First-principles data

Crystal; Space group; System; Theory; Remark; Result
FePt3; No. 139; neutral Fe vacancy (VFe), 32-atom cell; DFT-r2SCAN; -; "mean outward shift of the defect site's first shell of neighbours -0.013 Å; largest shift of a host atom 0.023 Å"
MgNbRuAl; F-43m; (110) surface, 13.3 Å film; DFT-PBEsol; -; work function 4.19 eV
Ga3AlP2Sb2; P3m1; -; DFT-PBEsol; without LO-TO splitting; highest zone-center phonon frequency 417 cm-1
orthorhombic Ca3Mn2O7; No. 36; Al substitutional on Mn (AlMn), 25% Al; DFT-r2SCAN; "not the ground state; doubtful"; lattice constant a 19.25 Å
Nb2VIr5; No. 38; -; optB88-vdW; -; net magnetic moment 0.10 μB/atom
Ti4TaNb3C8; No. 12; neutral Nb vacancy (VNb) (site 1 of 2), 48-atom cell, from the pure elements; r2SCAN-L; doubtful: it includes the strain energy of another functional's geometry; formation energy 5.34 eV
TiMo2NbTe3Se5; No. 6; -; r2SCAN+rVV10; -; "mean distance from Se to its 3 nearest neighbours 2.552 Å; mean distance from Te to its 3 nearest neighbours 2.774 Å"
Fr2NaAsBr6; Fm-3m; -; DFT-r2SCAN; -; mean electron effective mass 0.43 m_e
Y3Co2Ni; P4/mmm; -; PET-OMat-S (machine-learned potential); without LO-TO splitting; highest zone-center phonon frequency 197 cm-1
Pt2SSe; P-4m2; Sb substituting for S, 1 in 8; DFT-PBEsol; -; substitution energy 1.88 eV
MgPtPdAl(110) surface; No. 216; 8.7 Å film; HISS; doubtful: it includes the strain energy of another functional's geometry; surface energy 1.23 J/m2
CsY2F7; No. 65; O substitutional on F (OF) (site 2 of 3), 1 in 21; HISS; -; "calculated gap between filled and empty levels 5.235 eV; net spin moment of the cell 1 μB; largest spin moment on one atom 0.900 μB"